DFT results

hexagonal Lu₂Ta₃N₄ (No. 194), compare: mixture; RPBE; GGA-RPBE atomic volume 12.80 Å3/atom; ΔEf (RPBE) -1.148 eV per atom
cubic LiAg₃ (No. 221), compare: elements; RPBE; GGA-RPBE atomic volume 17.92 Å3/atom; ΔEf (RPBE) -0.143 eV per atom
cubic Lu₂Ge₃O₉ (No. 198), compare: mixture; RPBE; GGA-RPBE atomic volume 16.22 Å3/atom; ΔEf (RPBE) -2.194 eV per atom
tetragonal La₂Ge (No. 139), compare: elements; RPBE; GGA-RPBE atomic volume 31.45 Å3/atom; ΔEf (RPBE) -0.604 eV per atom; maximum atomic moment m_max at the RPBE level 0.09 μB